## FMnO3P (P63mc), gap: HSE06, wavelength: 589, thickness: 500
r²SCAN+rVV10 results
theoretical Kane energy of the transition across the least direct gap: 0.02 eV

## ordered Ge0.5Si0.5P (R3m), gap: HSE06, wavelength: 589, thickness: 500
r2SCAN results
theoretical Kane energy of the transition across the least direct gap: 0.45 eV

## P2S4Se2Sn (P1), gap: HSE06, wavelength: 589, thickness: 500
r2SCAN results
theoretical Kane energy of the transition across the least direct gap: 0.12 eV

## Li2Sn3O7 (C2/m), gap: HSE06, wavelength: 589, thickness: 500
r²SCAN+rVV10 results
theoretical Kane energy of the transition across the least direct gap: 0.61 eV

## CsVCl6 (cesium vanadium chloride) (R-3m), gap: HSE06, wavelength: 577, thickness: 500
r²SCAN+rVV10 results
theoretical Kane energy of the transition across the least direct gap: 0.00 eV

## F5NRb2W (I4mm), gap: HSE06, wavelength: 589, thickness: 500
r2SCAN results
theoretical Kane energy of the transition across the least direct gap: 0.00 eV

## SrTiF5 (strontium titanium fluoride) (C2/c), gap: HSE06, wavelength: 589, thickness: 500
r2SCAN results
theoretical Kane energy of the transition across the least direct gap: 0.00 eV

## SbTe2Tl (R-3m), gap: HSE06, wavelength: 589, thickness: 500
r²SCAN+rVV10 results
theoretical Kane energy of the transition across the least direct gap: 0.85 eV

## Cs3TlMo2O8 (cesium thallium molybdenum oxide) (P-3m1), gap: HSE06, wavelength: 589, thickness: 500
r2SCAN results
theoretical Kane energy of the transition across the least direct gap: 1.38 eV

## I5Te8Y7 (Cm), gap: HSE06, wavelength: 589, thickness: 500
r²SCAN+D4 results
theoretical Kane energy of the transition across the least direct gap: 0.28 eV

## K2NiI6 (P4/mnc), gap: HSE06, wavelength: 589, thickness: 500
r²SCAN+rVV10 results
theoretical Kane energy of the transition across the least direct gap: 0.02 eV

## BaSrPI (R-3m), gap: G0W0, wavelength: 450, thickness: 500
r2SCAN results
theoretical Kane energy of the transition across the least direct gap: 0.37 eV